First-principles data

At the r2SCAN+rVV10 with HSE06 band edges level, monolayer MoTe2 on Ag(110) (remark: this method failed a lab check: a barrier's change between two contacts, against spectra) shows an n-type Schottky barrier of 0.404 eV and a p-type Schottky barrier of 0.972 eV.

According to r2SCAN+rVV10, Co(10-11) (P6_3/mmc) covered by WC(10-11) (P-6m2), fit 2 has a work of separation (WoS) of 4.63 J m-2, a shortest distance across the interface of 2.09 angstrom and a Φ(WC) − Φ(Co) of -0.682 eV.

According to r2SCAN+rVV10, monolayer ZrS3 on NbSe2 has a work of adhesion W_adh for rigid separation of 0.282 J m-2, an interlayer distance of 3.35 angstrom, a WF of the contact of 5.78 eV and a change in vacuum level upon adsorption of the 2D material of -0.118 eV.

According to r2SCAN+rVV10, Fm-3m Ag(100) on P4mm PbTiO3(100) (remark: this method failed a lab check: work of separation) has a work of separation (WoS) of 1.07 J m-2.